## AlN [R3m, #160]
DFT (PBEsol) results
lowest q = 0 optical phonon frequency ν_opt (minus sign if imaginary): 136.2 cm-1
lattice thermal conductivity at room temperature, averaged over x, y and z: 203.4 W/(m K)
κ_L (⊥ c, 300 K): 225.9 W/(m K)
lattice thermal conductivity κ_L along c at room temperature: 158.5 W/(m K)
average κ_L at room temperature (isotopically pure): 203.7 W/(m K)
measured: AlN (P63mc): thermal conductivity = 260 W/(m K) (substrate ceramic), thermal conductivity = 170 W/(m K) (manufacturer's data), thermal conductivity = 170 W/(m K) (packaging material)

## NaInSnF6 [P312, #149], +0.5% biaxial strain in the (0001) plane
r2SCAN meta-GGA results
remark: without LO-TO splitting
maximum zone-center phonon frequency (no LO-TO splitting): 544 cm-1

## Rb4K4SeS3 [Pm, #6]
r2SCAN+D3(BJ)-ATM results
CBM effective mass: 0.31 m0

## Al3P2Sb [P-4m2]
r2SCAN+SOC results
theoretical band-gap energy: 0.78 eV